First-principles data

r2SCAN+rVV10 predicts that ZrTa2C2 (space group R-3m) has a calculated band gap of 0.00 eV.
HSE06+D3 gives Li2ZnGeTe4 (space group I-4) a calculated band gap of 1.66 eV.